{"compound": "Mo5 Nb1", "space_group": "#65", "method": "r²SCAN", "density ρ [g/cc]": 9.92, "signed distance to the hull of all other phases (positive above) [meV atom⁻¹]": 0, "cohesive energy (E_coh) [eV/atom]": 5.83, "density of states at the Fermi level [per eV per atom]": 0.49}